First-principles data

FeTiF₆ [P-1, no. 2] / r2SCAN+U / energy of formation: -3.24 eV per atom
Pt₂Sn₃ [P6₃/mmc, no. 194] / r²SCAN / rms displacement along one axis at 298 K (Pt): 0.091 Å / rms displacement along one axis at 298 K (Sn): 0.087 Å
Ag₃(NO₃)₂(N₃) [Cmc2₁, no. 36] / r²SCAN / static permittivity: 8.1
Ag₂AlCr₂S₆ [C2/m, no. 12], calculated at 300 K / r²SCAN / frequency below which heat is carried in 100 nm grains (50%): 88 cm-1 / frequency below which heat is carried in 100 nm grains (90%): 178 cm-1
D022 NbPd₃ [I4/mmm, no. 139], calculated at 300 K / r²SCAN / frequency below which heat is carried (50%): 112 cm-1 / frequency below which heat is carried (90%): 162 cm-1
CuGaTeS [I212121] / r²SCAN (remark: signs depend on the cell's orientation) / piezoelectric strain coefficient (d14): 1.0 pC/N / piezoelectric strain coefficient (d25): 2.1 pC/N / piezoelectric strain coefficient (d36): 1.2 pC/N
BaS₃O₉ [P2₁, no. 4] / r²SCAN / largest longitudinal e: 0.13 C/m² / largest longitudinal d: 5.8 pC/N / largest shear d: 12.9 pC/N / size of hydrostatic d: 3.0 pC/N / largest longitudinal g: 114 mV m/N / largest thickness coupling k2: 0.9 %
ordered ZrSe₀.₅S₁.₅ [Pmn2₁, no. 31] / r2SCAN+rVV10 / vibrational free energy (50 K): 37 meV/atom / vibrational free energy (100 K): 34 meV/atom / vibrational free energy (200 K): 17 meV/atom / vibrational free energy (298 K): -9 meV/atom / vibrational free energy (600 K): -132 meV/atom / vibrational free energy (1000 K): -354 meV/atom
Ag2B2Se3S [C2], electrons / r2SCAN + SOC / highest power factor over relaxation time (with a coefficient of at least 100 microvolt per K, 300 K): 2.3 ×10¹⁰ W/(m K² s) / highest power factor over relaxation time (with a coefficient of at least 100 microvolt per K, 600 K): 8.0 ×10¹⁰ W/(m K² s)
ZnAs [Pbca] / r2SCAN + SOC (remark: The undoped crystal's own electrons and holes change the coefficient by 10 μV/K or more up to 10¹⁸ per cm³ at 600 K and up to 10¹⁹ at 900 K, and the second set's often at heavier doping and lower temperature too. Those values hang on the gap, and on giving electrons and holes the same relaxation time. r2SCAN usually makes a gap too narrow. HSE06 gives these bands a gap of 0.90 eV) / undoped Seebeck coefficient with scattering by density of states (300 K): 42 μV/K / undoped Seebeck coefficient with scattering by density of states (600 K): 43 μV/K / undoped Seebeck coefficient with scattering by density of states (900 K): 43 μV/K
AuGaS₂ [R-3m, no. 166] / r²SCAN (remark: without LO-TO splitting) / top optical phonon: 441 cm⁻¹
NbSb₃(PO₄)₆ [R3, no. 146] / r²SCAN / powder d: 0.91 pm/V / largest d with pump and harmonic polarised alike: 1.62 pm/V / Miller ratio: 0.085 pm/V
NO3Br [P212121], electrons / r2SCAN + SOC / highest power factor over relaxation time (300 K): 36 ×10¹⁰ W/(m K² s) / highest power factor over relaxation time (600 K): 95 ×10¹⁰ W/(m K² s) / highest power factor over relaxation time (900 K): 130 ×10¹⁰ W/(m K² s)
V₂Co₂GaSb [I-42d, no. 122], calculated at 600 K / r²SCAN / frequency below which heat is carried in 100 nm grains (50%): 87 cm-1 / frequency below which heat is carried in 100 nm grains (90%): 208 cm-1
smithsonite (zinc carbonate) [R-3c, no. 167] / r²SCAN / isochoric specific heat at 298 K: 0.619 J/(g K)
BaYGaS4 [P21/m], holes / r2SCAN + SOC / Seebeck coefficient at 600 K (doping 1e+18 per cm³): 648 μV/K / Seebeck coefficient at 600 K (doping 1e+19 per cm³): 450 μV/K / Seebeck coefficient at 600 K (doping 1e+20 per cm³): 256 μV/K / Seebeck coefficient at 600 K (doping 1e+21 per cm³): 75 μV/K